Sc3ZrAs2 in P-4m2, on the lattice of Sc3ZrSb2 / PBEsol / computed energy gap: 0.00 eV
monoclinic NaLiH2S2 in C2 / HSE06 / computed energy gap: 4.51 eV
monoclinic Mg2CdS3 in Cc, keeping the Mg2ZnS3 lattice / HSE06 / computed energy gap: 3.94 eV
orthorhombic CoCu5 in Cmmm / PBEsol (remark: without LO-TO splitting) / maximum zone-center phonon frequency (no LO-TO splitting): 269 cm^-1
Ta5Nb in P4/mmm / PBEsol / density of states within about 0.2 eV of the Fermi energy: 1.377 states/eV per atom
rhombohedral CaIn2SnO6 in R3, biaxial ε∥ = -0.75%, (10-10) plane / r2SCAN / low-frequency dielectric constant: 11.1
BaPt2Zn3 in P6/mmm / r2SCAN / cell volume per atom: 19.6 Å³ per atom
tetragonal Pt2PdZn4 in I4/mmm / optB86b-vdW / density of states within about 0.2 eV of the Fermi energy: 0.266 states/eV per atom